Calculated properties

The N$_\text{O}$–Y$_\text{Zr}$ complex in ZrSiO$_{4}$ (I4$_{1}$/amd, No. 141) (in its lowest form at each charge) was studied in hybrid DFT (HSE06) (remark: the pair may not be bound; the supercell may bias an open shell's anisotropy; not checked against measurements), where its variation in defect formation energy with Fermi level at the top of the valence band, charge state -1, isotropic volume change of -1.5% equals 237 meV, its variation in defect formation energy with Fermi level at the top of the valence band, charge state -1, isotropic volume change of +1.5% equals -234 meV, its formation energy at -2% (001) biaxial strain relative to the unstrained crystal, charge state -1, Fermi level at the valence band maximum equals 425 meV, its formation energy at +2% (001) biaxial strain relative to the unstrained crystal, charge state -1, Fermi level at the valence band maximum equals -378 meV, its E$_{form}$(ε = -1%) − E$_{form}$(ε = 0), uniaxial σ ∥ [100], q = -1, E$_{F}$ = E$_{V}$, lowest-energy orientation equals 75 meV and its E$_{form}$(ε = +1%) − E$_{form}$(ε = 0), uniaxial σ ∥ [100], q = -1, E$_{F}$ = E$_{V}$, lowest-energy orientation equals -116 meV.